Simulation summary

1. zinc-blende GaP, Rh substitutional on Ga, net spin 3 μB at charge -1 and 2 μB at charge -2: HISS (remark: such barriers missed their lab check, and real ones can be far lower) Marcus electron-capture barrier, q = -1 0.10 eV
2. GeS<sub>2</sub> glass, reaction S-S + NH3 → S-NH2 + H-S of one molecule with one S-S bond, at one 2.06 Å bond picked as typical, with the attacked S bonded to 2 S, and the leaving S to 1 S and 1 Ge at an angle of 96° to the bond: rev-vdW-DF2 on r²SCAN+rVV10 geometries (remark: the same calculation in r2SCAN+rVV10 missed its lab check on reaction energies; a learned potential made the glass) reaction energy relative to the gas-phase molecule and the pristine glass (negative = exothermic) 0.18 eV
3. amorphous InGaZnO_x (In/Ga/Zn molar ratio 1/4/1), Ga atom (bonded to 4 O; 3.29 Å from the defect) at interstitial H (charge -1; as H on metal; nearest metals Ga at 1.8 Å, In at 1.9 Å, Ga at 2.2 Å, Ga at 3.2 Å and Ga at 3.3 Å): r²SCAN (remark: such values missed their lab check; a learned potential made the glass; usually not the lowest form at this charge; includes a lasting rearrangement of the glass) quadrupole interaction constant C_Q of the ⁷¹Ga nucleus -13.5 MHz, η (EFG) 0.20
4. surface reaction CH<sub>2</sub>NH<sub>2</sub>_ads → CHNH<sub>2</sub>_ads + H_ads on single-crystal Pt(111): r²SCAN+rVV10//rev-vdW-DF2 (remark: not checked against measurements) surface reaction energy ΔE, each adsorbate in its own cell -0.12 eV
5. gaseous ZrCl3(dmae), name: trichloro(2-dimethylaminoethoxo)zirconium: ωB97M-V//ωB97X-D3(BJ) N 2p component of the MO emptied upon vertical ionization 46 %, Cl 3p component of the MO emptied upon vertical ionization 20 %, H 1s component of the MO emptied upon vertical ionization 14 %, C 2p component of the MO emptied upon vertical ionization 7 %, O 2p component of the MO emptied upon vertical ionization 7 %, rms radius of the hole orbital for vertical ionization 2.3 Å
6. As<sub>2</sub>Se<sub>3</sub> glass, one H2 molecule, at one cell's lowest site, centred 3 Å from the nearest atom of the undisturbed glass, closest contact H to Se 3.00 Å: rev-vdW-DF2 on r²SCAN+rVV10 geometries (remark: not checked against measurements; a learned potential made the glass) solution energy (relative to the free gas, negative if bound) -0.07 eV
7. theta-Al<sub>2</sub>O<sub>3</sub>, Si substitutional on Al paired with a Hf substitutional on Al, charge +1, spin 1/2, on the Al site with 4 O at a mean 1.77 Å and the Al site with 6 O at a mean 1.93 Å, about Cs symmetry, nucleus: Si with 4 O at 1.63 to 1.66 Å, part of the defect, 3.23 Å from the atom with the most spin: HSE06 (remark: this charge is never the stable one; the isotropic part lacks core polarization) A<sub>iso</sub>(²⁹Si) -5.91 MHz, ²⁹Si anisotropic hyperfine parameter b (with A∥ = a + 2b) -0.31 MHz
8. amorphous InGaZnO4, O atom (bonded to 1 In and 2 Ga; 3.79 Å from the defect) at an O vacancy holding one H (charge -1; as H on metal; the missing O was bonded to 2 Ga and 1 Zn; nearest metals Ga at 1.5 Å, Ga at 1.5 Å, Zn at 2.0 Å, Zn at 3.8 Å and In at 3.8 Å): HSE06 on r²SCAN geometries (remark: such values missed their lab check; a learned potential made the glass; metals trap two of the electrons, and in HSE06 such forms are almost never as stable as charge +1) C_Q (e²qQ/h) of ¹⁷O 5.28 MHz
9. Al,H-codoped polar orthorhombic Hf<sub>0.5</sub>Zr<sub>0.5</sub>O<sub>2</sub> (Pca2₁) with Al on 3.12% of cation sites and H on 1.56% of anion sites, stress-free, one quasi-random Zr16Hf15AlO63H cell, uniform polarization reversal with the polar and spacer layers swapping roles: r²SCAN+rVV10 (remark: this method missed its lab check; another path to the same state is lower; real films switch at far lower fields) E<sub>c</sub>,int from the path's maximum slope, forward direction 17.6 MV/cm, backward intrinsic coercive field (maximum-slope estimate from the switching path) 15.0 MV/cm
10. rutile-structured TiO<sub>2</sub> with Sb-for-Ti substitutions and Ti vacancies (4 and 1, respectively, per 16 f.u.), lowest arrangement found, stress-free, space group C2/m: r²SCAN+rVV10 (remark: not checked against measurements; the rutile cell can't hold a distortion that may lower it) Ti effective coordination number 5.6, max. Ti displacement from ideal site 0.14 Å, max. O displacement from ideal site 0.11 Å
11. Ni-site W at the [1-10] symmetric tilt Σ3 (111) grain boundary in CsCl-type NiAl, one solute atom per 0.57 nm²: r²SCAN (remark: not checked against measurements; the fracture surfaces are metastable) ΔE<sub>seg</sub>,surf vs substitutional site in bulk NiAl, most stable site on either fracture surface, negative if bound -0.62 eV
12. GeO<sub>2</sub> glass, reaction Ge-O + NH3 → Ge-NH2 + H-O of one molecule with one Ge-O bond, at one 1.77 Å bond picked for a low transition state, with the attacked Ge bonded to 4 O, and the leaving O to 2 Ge at an angle of 114° to the bond: transition-state theory on r²SCAN+rVV10 (remark: not checked against measurements; a learned potential made the glass; no tunnelling or back reaction) log10 of the frequency factor in s⁻¹ at 900 °C, zero-point term included 13.2
13. hexagonal Re (space group P6<sub>3</sub>/mmc, No. 194), Mg on a lattice site: r²SCAN Bader charge on Mg 1.58 e, magnetic moment on the Mg atom 0 Bohr magnetons, V<sub>rel</sub> 1.4 Å³, minimum Mg-Re distance 2.77 Å
14. dissociative electron attachment to gas-phase TiF<sub>4</sub>(C<sub>2</sub>H<sub>4</sub>) yielding F⁻ and TiF<sub>3</sub>(C<sub>2</sub>H<sub>4</sub>): CCSD(T)//ωB97X-D3(BJ) (remark: not checked against measurements; some of this molecule's thresholds have a large triples correction) thermodynamic threshold (T = 0 K) 2.03 eV
15. NH<sub>3</sub> (one molecule) on free-standing 1H-MoS<sub>2</sub> monolayer with a V_MoS6 defect: RPBE-D3(0) on r²SCAN+rVV10 geometries (remark: r2SCAN+rVV10 missed its lab check on the few such cases measured; the empty opening is metastable; the gas bonds to the opening on its way, and may stay there; the molecule can also react with the sheet; partly strain, at r2SCAN+rVV10's lattice constant; only a gas that has settled in a well meets a barrier) ΔE<sub>TS</sub> for permeation (vs. free gas) -0.87 eV
16. bare wurtzite ZnO(10-10), ordered monolayer of the carboxylic acid C8H8O2 (R-COOH → RCOO* + H*, R = benzyl, H* on a surface anion), 2.98 molecules per nm², 1 per cell: r²SCAN+rVV10 on rev-vdW-DF2 geometries (remark: not checked against measurements) reaction energy per molecule relative to the uncoated surface and gas-phase molecules (negative = favorable) -2.95 eV
17. rutile SnO<sub>2</sub> (space group P4<sub>2</sub>/mnm, No. 136), Sb substitutional on Sn paired with a Ga substitutional on Sn, charge +1, spin 1/2, about Cs symmetry, nucleus: Sn with 6 O at 2.05 to 2.09 Å, 4.72 Å from the atom with the most spin, mean of 2 alike: r²SCAN on HSE06 geometries spin-up minus spin-down electron count in the atom's Voronoi cell -0.001 electrons
18. near-interface In vacancy with 2 incorporated H atoms in an amorphous Al<sub>2</sub>O<sub>3</sub>/bixbyite In<sub>2</sub>O<sub>3</sub>(001) stack, 3.7 Å into the bixbyite In2O3 from interface 1: HSE06 (remark: one site in one model; a metastable level; this method missed its lab check) +2/+1 transition level above the VBM of bixbyite In<sub>2</sub>O<sub>3</sub> 1.42 eV, +1/0 transition level above the VBM of bixbyite In<sub>2</sub>O<sub>3</sub> 0.55 eV
19. Al<sub>2</sub>O<sub>3</sub>/Ge(001) interface with a nearby oxygen vacancy, 6.0 Å into the amorphous Al2O3 from interface 2, the lower (001) face of Ge against Al2O3, at a site bonded to 3 Al: r²SCAN (remark: one site in one model; one charge is only metastable; not converged with the cell's size; the same calculation in HSE06 missed its lab check) energy of the +1/0 charge transition level above the valence-band maximum of germanium 1.33 eV
20. surface reaction CH<sub>3</sub>OH_ads → CH<sub>3</sub>O_ads + H_ads on Ru(0001) with 5.9 × 10¹⁴ cm⁻² of preadsorbed O, 1.02 nm² cell: harmonic transition-state theory on r²SCAN+rVV10//rev-vdW-DF2 (remark: the same calculation in rev-vdW-DF2 missed its lab check on clean surfaces' barriers; any barrier to entering the layer is left out) log10 γ (reaction probability per gas-phase collision with the surface, no blocking by the layer, 300 °C) -1.6
21. alpha-quartz SiO<sub>2</sub> (space group P3<sub>2</sub>21, No. 154), S substitutional on O paired with a Ge substitutional on Si, in its lowest form at each charge: DD-r²SCAN (remark: not checked against measurements) relaxation volume ΔV<sub>rel</sub> of the 0 charge state 25.1 Å³, formation energy sensitivity to equibiaxial tensile strain in the (001) plane for the defect with charge 0, ∂E<sub>form</sub>/∂ε -106 meV/%, strain sensitivity of the defect formation energy under [100] uniaxial tensile stress, signed minimum over orientations (q = 0) -74 meV/%, strain derivative of the defect formation energy for uniaxial stress along [100] (tensile strain positive), charge state 0, maximum over defect orientations -28 meV/%
22. Rh(acac)3(ads) on Rh(211) at a precoverage of 10.1 H nm⁻², 1.78 nm² cell, acac: acetylacetonate: rev-vdW-DF2 Bader charge on the adsorbate (net) 0.02 e, work function change upon adsorption, ΔΦ -1.73 eV, maximum harmonic vibrational wavenumber of the adsorbate 3115 cm⁻¹
23. ZB GaN containing 25% beryllium and 25% hafnium (cation basis), stress-free, one quasi-random Ga24Be12Hf12N48 cell: GGA-PBEsol (remark: not checked against measurements) a lattice parameter 4.485 Å
24. reactant complex (RC) of the protolysis Hf(CH<sub>3</sub>O)<sub>3</sub>(NH<sub>2</sub>)(g) + NH<sub>3</sub>(g) → Hf(CH<sub>3</sub>O)<sub>2</sub>(NH<sub>2</sub>)<sub>2</sub>(g) + CH<sub>3</sub>OH(g), singlet: ωB97X-D3(BJ) d(H–O) for the bond formed by the reaction 2.70 Å, MBO of the H–O bond that forms in the reaction 0.00